First-principles data

* a-InGaO (In:Ga = 1:5), Ga atom (bonded to 4 O and 1 H; to 5 O without the defect; 1.89 Å from the defect) at an O vacancy with one H 3.2 Å away (charge -1; as H on metal; the missing O was bonded to 3 Ga; the metals nearest to the vacant site are Ga at 1.6 Å, In at 1.8 Å, Ga at 2.1 Å, Ga at 3.1 Å and Ga at 3.4 Å): r²SCAN (remark: such values missed their lab check; a learned potential made the glass; metals trap two of the electrons, and in HSE06 such forms are almost never as stable as charge +1) quadrupole interaction constant C_Q of the ⁷¹Ga nucleus -27.1 MHz, electric field gradient asymmetry parameter 0.77
* a-GaZnO (Ga:Zn = 5:1), Ga atom (neighbours O at 1.89, 1.91, 1.93 and 2.09 Å; H at 1.62 Å; nearest metal Ga at 3.08 Å; 1.62 Å from the defect) at interstitial H (charge -1; as H on metal; nearest metals Ga at 1.6 Å, Ga at 2.3 Å, Ga at 2.8 Å, Ga at 2.9 Å and Zn at 3.0 Å): HSE06 on r2SCAN geometries (remark: such values missed their lab check; a learned potential made the glass; usually not the lowest form at this charge; the sign means little, as η is near 1) quadrupole interaction constant C_Q of the ⁷¹Ga nucleus 12.6 MHz, electric field gradient asymmetry parameter 0.91
* amorphous Ga-Zn oxide (Ga:Zn = 2:1), Ga atom (bonded to 4 O; 3.12 Å from the defect) at an O vacancy (charge 0; the missing O was bonded to 2 Ga and 1 Zn; nearest metals Zn at 1.6 Å, Ga at 1.7 Å, Ga at 2.4 Å, Ga at 3.1 Å and Ga at 3.2 Å): r²SCAN (remark: such values missed their lab check; a learned potential made the glass) quadrupole interaction constant C_Q of the ⁷¹Ga nucleus 17.5 MHz, electric field gradient asymmetry parameter 0.75
* amorphous Ga2O3, Ga atom (bonded to 5 O; 3.77 Å from the defect) at interstitial H (charge -1; as a hydroxyl; nearest metals Ga at 2.4 Å, Ga at 2.6 Å, Ga at 3.0 Å, Ga at 3.4 Å and Ga at 3.4 Å): r²SCAN (remark: such values missed their lab check; a learned potential made the glass; metals trap two of the electrons; includes a lasting rearrangement of the glass) quadrupole interaction constant C_Q of the ⁷¹Ga nucleus -28.1 MHz, electric field gradient asymmetry parameter 0.09
* non-crystalline In–Ga–Zn oxide with [In]:[Ga]:[Zn] = 1:4:1, Ga atom (bonded to 3 O and 1 H; to 4 O without the defect; 1.77 Å from the defect) at an O vacancy holding one H (charge +1; as H on metal; the missing O was bonded to 3 Ga; nearest metals Ga at 1.8 Å, Ga at 2.0 Å, Ga at 2.5 Å, Ga at 3.4 Å and In at 3.6 Å): r²SCAN (remark: such values missed their lab check; a learned potential made the glass) quadrupole interaction constant C_Q of the ⁷¹Ga nucleus 27.1 MHz, electric field gradient asymmetry parameter 0.39
* a-InGaO (In:Ga = 1:2), Ga atom (bonded to 4 O; to 5 O without the defect; 2.40 Å from the defect) at an O vacancy (charge 0; the missing O was bonded to 1 In and 2 Ga; nearest metals Ga at 1.7 Å, In at 1.8 Å, Ga at 2.4 Å, Ga at 3.4 Å and Ga at 3.4 Å): LAK on r2SCAN geometries (remark: such values missed their lab check; a learned potential made the glass; it may ionize in a larger cell; the sign means little, as η is near 1) quadrupole interaction constant C_Q of the ⁷¹Ga nucleus -23.8 MHz
* amorphous In-Ga-Zn oxide (In:Ga:Zn = 2:3:1), Ga atom (bonded to 4 O; 3.45 Å from the defect) at interstitial H (charge -1; as a hydroxyl; nearest metals Ga at 2.4 Å, Ga at 2.5 Å, In at 2.6 Å, Ga at 2.7 Å and In at 2.9 Å): r²SCAN (remark: such values missed their lab check; a learned potential made the glass; it may ionize in a larger cell; metals trap two of the electrons, and in HSE06 such forms are almost never as stable as charge +1) quadrupole interaction constant C_Q of the ⁷¹Ga nucleus -10.2 MHz, electric field gradient asymmetry parameter 0.45